DFT results

Crystal, System, Theory, Remark, Result
α-cristobalite SiO2(101) with 4.9 single silanols per nm², "band of the antisymmetric Hf-Cl stretch of Cl bonded to Hf (mixed with the skeletal bend at Si bonded to four O; 2 modes per cell) at the reacting site after the step Si-O-H* + HfCl4 → Si-O-HfCl3* + HCl (earlier: SiCl4 binds at O-H and loses Cl as HCl, then H2O replaces the grafted group's Cl with OH, releasing HCl (three times)), 1.6 nm² cell", rev-vdW-DF2, the product may have lower forms, mean length of the bonds involved in the stretch 2.387 angstrom
Si(100)-(2×1) with the dangling bond of each dimer atom saturated by H, "band of the C-C stretch of CH3 bonded to C (the 3rd highest in wavenumber of 3 such; 2 modes per cell) at the reacting site after the step Si-H* + Mo(NtBu)2(NMe2)2 → Si-Mo(NtBu)2(NMe2)* + HNMe2, simulation cell of 1.2 nm²", DFT (PBEsol), the product may have lower forms, mean length of the bonds involved in the stretch 1.531 angstrom
Ge(100)-(2×1) with the dangling bond of each dimer atom saturated by H, "band of the N-C stretch of CH2 bonded to C and N (mixed with the N-C stretch of CH3 bonded to N; the lower in wavenumber of 2 such; one mode per cell) at the reacting site after the step Ge-H* + Hf(NEtMe)4 → Ge-Hf(NEtMe)3* + HNEtMe, simulation cell of 1.3 nm²", rev-vdW-DF2, the product may have lower forms, mean length of the bonds involved in the stretch 1.459 angstrom
bare ruthenium (0001) substrate, "band of the C-H stretch of CH2 bonded to three Ru (the higher in wavenumber of 2 such; one mode per cell) at the reacting site after the step Me* → CH2* + H* (earlier: Me is adsorbed alone), simulation cell of 1.0 nm²", rev-vdW-DF2, the product may have lower forms, mean length of the bonds involved in the stretch 1.105 angstrom
AlN(10-10) with NH2 and H coadsorbed one per site on all first-layer Al and N atoms respectively, "band of the Al-N stretch of NH bonded to Al and Mo (mixed with the Mo-N stretch of NH bonded to Al and Mo; one mode per cell) at the reacting site after the step N-H* + MoO2Cl2 → N-MoO2Cl* + HCl, simulation cell of 0.9 nm²", DFT (PBEsol), the product may have lower forms, mean length of the bonds involved in the stretch 1.854 angstrom
bare Rh(111), "band of the Mo-F stretch of F bonded to Mo and Rh (mixed with the skeletal bend at Rh bonded to F and 9 Rh; the lower in wavenumber of 2 such; one mode per cell) at the reacting site after the step MoF6 → MoF5* + F*, 1.0 nm² cell", DFT (PBEsol), the product may have lower forms, mean length of the bonds involved in the stretch 2.038 angstrom
"iridium(111) carrying a quarter monolayer of oxygen in fcc hollows, (2×2)", "band of the C-H stretch of CH2 bonded to two C (the 2nd highest in wavenumber of 3 such; one mode per cell) at the reacting site after the step Ru(EtCp)2 → C14H17Ru* + H* (Ru(EtCp)2 dissociates at a C-H bond of an ethyl's CH3), simulation cell of 1.0 nm²", rev-vdW-DF2, the product may have lower forms, mean length of the bonds involved in the stretch 1.117 angstrom
clean Si0.5Ge0.5(001)-2×1, "band of the Si-Si stretch of SiH3 bonded to Si (mixed with the motion of the slab's own bonds; one mode per cell) at the reacting site after the step Si2H6(g) → Si2H5* + H* (at the two atoms of one dimer (bare Si and bare Si)), 2.5 nm² cell", rev-vdW-DF2, the product may have lower forms, mean length of the bonds involved in the stretch 2.347 angstrom
amorphous InGaZnO4 with 6.9 OH per nm², "band of the antisymmetric Si-H stretch of SiH2 bonded to two O (one mode per cell) at the reacting site after the step O-SiH2(NEt2)* + H2O → O-SiH2(OH)* + HNEt2 (earlier: SiH2(NEt2)2 binds at O-H and loses NEt2 as HNEt2), 1.2 nm² cell", rev-vdW-DF2, "one small patch, and a learned potential made the glass; the product may have lower forms", mean length of the bonds involved in the stretch 1.507 angstrom
OH-terminated monoclinic HfO2(001) (7.6 bridging OH nm⁻²), "band of the antisymmetric Hf-O stretch of OH bonded to two Hf (mixed with the bend of OH bonded to two Hf; one mode per cell) at the reacting site after the step O-H* + (O)2HfCl2* → (O)3HfCl* + HCl (earlier: HfCl4 binds at O-H and loses Cl as HCl, then the grafted group loses Cl as HCl to another O-H; one surface proton had also moved), simulation cell of 1.1 nm²", rev-vdW-DF2, the product may have lower forms, mean length of the bonds involved in the stretch 2.176 angstrom
"hydroxylated α-Al2O3(0001), with 15.3 bridging OH per nm²", "band of the symmetric Hf-O stretch of O bonded to two Al and Hf (mixed with the skeletal bend at Al bonded to six O; symmetric Al-O stretch of O bonded to two Al and Hf; one mode per cell) at the reacting site after the step O-H* + (O)2HfCl2* → (O)3HfCl* + HCl (earlier: HfCl4 binds at O-H and loses Cl as HCl, then the grafted group loses Cl as HCl to another O-H), 1.4 nm² cell", r²SCAN+rVV10, the product may have lower forms, mean length of the bonds involved in the stretch 1.912 angstrom; Cartesian IFC between the bonded atoms in the bond direction 24.3 eV/Å²; portion of the band attributable to the stated motion 45 %
Mo(110) covered by half a monolayer of O in 3-fold hollow sites with (2×1) periodicity, "band of the antisymmetric Mo-N stretch of NH2 bonded to two Mo (one mode per cell) at the reacting site after the step NH3 → NH2* + H* (NH3 dissociates at a bond to H), simulation cell of 1.1 nm²", DFT (PBEsol), the product may have lower forms, mean length of the bonds involved in the stretch 2.150 angstrom
amorphous Si3N4 with 4.3 NH2/nm² and 4.3 NH/nm², "band of the symmetric N-H stretch of weakly hydrogen-bonded NH2 bonded to Hf and Si (mixed with the symmetric N-H stretch of weakly hydrogen-bonded NH2 bonded to Si; one mode per cell) at the reacting site after the step N-H* + HfCl4 → N-HfCl3* + HCl, simulation cell of 1.2 nm²", DFT (PBEsol), "one small patch, and a learned potential made the glass; the product may have lower forms", mean length of the bonds involved in the stretch 1.027 angstrom